Hg4SiGe3Te4 [P3m1, No. 156], -2.25% (0001) biaxial strain, out-of-plane dimension fixed by v2-sregTM => DOS within ~0.4 eV of EF 0.263 states/eV per atom
SrPd3Au2 [Cmmm, No. 65] by r2SCAN (remark: doubtful: the average over energy may be far from the value at the Fermi level itself, and can even change the other way) => DOS within ~0.4 eV of EF 0.550 states/eV per atom
La6InAgZn4 [I4/mmm, No. 139], uniaxial [001] strain of +1.2% by HSE12 => DOS within ~0.4 eV of EF 0.750 states/eV per atom
LaHf2Zn3In6 [C2/m] by HSE06 => DOS within ~0.4 eV of EF 0.287 states/eV per atom
AuAgIn4 [P4/mmm, No. 123] by PBEsol => DOS within ~0.4 eV of EF 0.334 states/eV per atom
TiNb2N3 [P63/mmc, No. 194] by r2SCAN => DOS within ~0.4 eV of EF 0.354 states/eV per atom
Y2ScRh3Ni3In3 [Imm2, No. 44], under biaxial strain of +0.5% in the (010) plane by PBEsol => DOS within ~0.4 eV of EF 0.662 states/eV per atom, strain energy Es 0.500 meV atom⁻¹, mean in-plane normal stress in the tension-positive convention 0.970 GPa
TaZrSi [I4/mmm, No. 139] by r2SCAN+rVV10 => DOS within ~0.4 eV of EF 0.577 states/eV per atom